| compound | case | theory | remark | indium-115 quadrupolar coupling C_Q [MHz] |
|---|---|---|---|---|
| low-density amorphous InGaZnO<sub>4</sub> (4.75 g/cm³) | In atom (bonded to 4 O; 3.86 Å from the defect) at an O vacancy holding one H (charge +1; as H on metal; the missing O was bonded to 1 Ga and 3 Zn; nearest metals Ga at 1.7 Å, Zn at 2.0 Å, Zn at 2.3 Å, Zn at 2.6 Å and Ga at 3.8 Å) | HSE06 on r²SCAN geometries | such values missed their lab check, which had only other elements; a learned potential made the glass | 170 |